Calculated properties

Cu2Ir2La3Zn4 in Immm, (011) surface
functional: r2SCAN meta-GGA
adsorption energy of the undissociated CH4 molecule with the r²SCAN meta-GGA: -0.18 eV

HfN2Th in R-3m, (10-14) surface
functional: r2SCAN meta-GGA
adsorption energy of the undissociated CH4 molecule with the r²SCAN meta-GGA: -0.14 eV
r²SCAN co-adsorption energy of adjacent CH4 fragments: 0.16 eV

Al3Ni2Th in P6/mmm, (10-10) surface
functional: r2SCAN meta-GGA
adsorption energy of the undissociated CH4 molecule with the r²SCAN meta-GGA: -0.14 eV
r²SCAN co-adsorption energy of adjacent CH4 fragments: -0.43 eV

L12 Cu3Pt, (111) surface
functional: r2SCAN meta-GGA
adsorption energy of the undissociated CH4 molecule with the r²SCAN meta-GGA: -0.08 eV
r²SCAN co-adsorption energy of adjacent CH4 fragments: 0.28 eV